With DFT (r2SCAN), we obtain for tetragonal Sc3HfCu2 in P4/mmm, no. 123 a B of 87.0 GPa. With DFT (r2SCAN), we obtain for monoclinic CaTi4S8 in C2/m, no. 12 a B of 45.3 GPa.